LDA gives the point defect Vac$_\text{O}^{×}$ (next to 1 Ti) in BaSrTiSnO$_6$ (Pmm2) (30-atom host supercell, chemical potentials taken from the elemental phases) a defect formation energy of 6.51 eV.

PET-OMat-S (machine-learned potential) gives the point defect Vac$_\text{Hg}^{×}$ in Li$_2$HgI$_4$ (P$\bar{4}$2m) (28-atom host supercell, chemical potentials taken from the elemental phases) a defect formation energy of 2.30 eV.

PBEsol predicts that a neutral Au vacancy in PtAu (R-3m) (32-atom cell, Au-rich) has a defect formation energy of 0.83 eV.

PBE predicts that the point defect C$_\text{Si}^{×}$ (site 1 of 3) in TaSi$_3$C$_4$ (P3m1) (32-atom host supercell, chemical potentials taken from the elemental phases) has a defect formation energy of 3.93 eV.